Computed values

hexagonal gallium(III) nitride (GaN) (P6_3mc), (0001) intrinsic stacking fault with ...ABABCBCB... stacking, image separation of 49 Å / HSE06 on r²SCAN geometries (remark: may be wrong, to judge by measurements) / calculated band gap reduction: 0.028 eV / ΔE_VBM (E_VBM minus that of the perfect crystal): 0.013 eV / E_CBM − E_CBM(perfect crystal): -0.016 eV
hexagonal carborundum (SiC) (P6_3mc), (0001) 1SSF(4,2), 6H, Zhdanov symbol counted toward the Si-face, out-of-plane strain ε⊥ = +3% (tensile), enthalpy at the corresponding fixed stress, one fault per 47 Å / HSE06 on r²SCAN geometries (remark: not checked against measurements; a shift away from the gap comes only from the repetition) / calculated band gap reduction: 0.170 eV / ΔE_VBM (E_VBM minus that of the perfect crystal): -0.004 eV / E_CBM − E_CBM(perfect crystal): -0.173 eV